Calculated properties

According to optB88-vdW//rev-vdW-DF2, Rh(100): cyclo[CH2CH2CH2CHCH]* → cyclo[CH2CH2CHCHCH]* + H* (remark: the same calculation in rev-vdW-DF2 missed its lab check) has a forward activation barrier from the adsorbed reactant of 0.29 eV and an apparent activation barrier, referenced to the gas-phase reactant of -1.22 eV.